Computed values

- Ba₃Bi₂(PO₄)₄ in #15: DFT-r2SCAN P 3p PDOS per atom integrated over occupied states 1.0, band center ε_3p − E_VBM of occupied P states -4.68 eV, O 2p PDOS per atom integrated over occupied states 5.1, band center ε_2p − E_VBM of occupied O states -2.51 eV